r2SCAN gives S_O in α-Al2O3 (space group R-3c, #167) (zero net charge) a displacement of S from the lattice site of 0.12 Å. r2SCAN predicts that S_P in zinc-blende AlP (charge state +1) has a displacement of S from the lattice site of 0.00 Å.